Formula & Symmetry & Case & Theory & Remark & Result \\
\hline
Pb2HfTiO6 & Pmm2 & +1% biaxial strain in the (001) plane & DFT-r2SCAN & - & energy relative to the unstrained cell 1.833 meV/atom; mean in-plane stress, positive in tension 2.196 GPa \\
monoclinic CoMn4Li7O12 & C2, no. 5 & +2% biaxial strain in the (001) plane, other dimensions held & PET-OMat-S (machine-learned potential) & not the ground state & energy relative to the unstrained cell 7.012 meV/atom; mean in-plane stress, positive in tension 6.099 GPa \\
trigonal W2S3Se & P3m1, no. 156 & -1.2% biaxial strain in the (0001) plane & PBE+D3(BJ) & - & energy relative to the unstrained cell 4.799 meV/atom; mean in-plane stress, positive in tension -3.548 GPa \\
monoclinic SiCl3 & C2/m, no. 12 & +6.75% shear strain between [010] and [100] & MACE-MPA-0+D3(BJ) (machine-learned potential) & - & energy relative to the unstrained cell 1.931 meV/atom; shear stress 0.279 GPa \\